DFT results

DFT (r2SCAN) gives Sb_Ge–Al_Ge in germanium (Ge) (at the measured lattice, charge 0, C3v symmetry, atom: the defect's Al, with 3 Ge and 1 Sb as neighbours) a single-atom (Einstein) wavenumber (stiffest axis, with all other atoms held) of 350 cm-1, a single-atom (Einstein) wavenumber (middle axis, with all other atoms held) of 350 cm-1 and a single-atom (Einstein) wavenumber (softest axis, with all other atoms held) of 310 cm-1.